a-InGaZnO (In:Ga:Zn = 2:1:1), O atom (bonded to 2 In and 1 Ga; 3.00 Å from the defect) at an O vacancy holding one H (charge +1; as H on metal; the missing O was bonded to 1 In and 2 Ga; nearest metals In at 1.9 Å, Ga at 2.4 Å, Ga at 2.7 Å, Zn at 3.2 Å and Zn at 3.3 Å) / r2SCAN (remark: such values missed their lab check; a learned potential made the glass) / quadrupole coupling C_Q of ¹⁷O 5.99 MHz / field-gradient asymmetry η 0.22
amorphous In-Zn oxide (In:Zn = 1:3), Zn atom (bonded to 4 O; 2.62 Å from the defect) at interstitial H (charge +1; as a hydroxyl; nearest metals Zn at 2.3 Å, Zn at 2.4 Å, Zn at 2.5 Å, Zn at 2.6 Å and Zn at 2.7 Å) / HSE06 on r2SCAN geometries (remark: such values missed their lab check; a learned potential made the glass) / quadrupole coupling C_Q of ⁶⁷Zn 17.5 MHz
α-Al2O3 in R-3c, Cr incorporated on the Al sublattice, ground-state structure at each charge state q / DD-r2SCAN (remark: not checked against measurements) / transition level above valence band (+1/0) 2.01 eV / pressure coefficient of the transition level's height above the valence band (+1/0) 9 meV/GPa / pressure coefficient of the transition level's depth below the conduction band (+1/0) 41 meV/GPa
the aqueous conversion of [Mg(C3H2O4)(H2O)4] (octahedral, singlet, ligand bound by 2 carboxyl O) to [Mg(C3H2O4)(H2O)3] (trigonal bipyramidal, singlet, ligand bound by 2 carboxyl O), balanced by liquid water; ligand, in any protonation state: malonate / ωB97M-V/SMD//B3LYP-D4 with no outer waters (remark: not checked against measurements) / standard Gibbs energy change at 25 °C 9.8 kJ/mol